DFT results

compound	symmetry	system	theory	remark	magnetic moment [μ_B/atom]	experiment
SbNiF₆	R-3, #148	-	HSE06 hybrid DFT	-	0.13	-
Ni₇Li₃	C2/m, #12	-	DFT (PBEsol)	-	0.29	-
CoPd4	I4/mmm	spins up-up-down	r2SCAN meta-GGA	-	0.25	-
NiAg₂CuO₄	P2/m, #10	+1% biaxial strain in the (001) plane, other dimensions held	r2SCAN meta-GGA	-	0.33	-
MoCl₄	Cmmm, #65	-	DFT-LDA	-	0.00	-
ordered Fe₅Sn₀.₅Ge₀.₅	C2/m, #12	-	DFT (PBEsol)	-	1.70	-
CoPt₅Cu₄	P4/mmm, #123	-	DFT (PBEsol)	-	0.27	-
CoFe	C2/m, #12	-	DFT (PBEsol)	doubtful	0.28	CoFe (CuZn type, Pm-3m): saturation moment per atom = 2.35 μB (0 K, ordered state)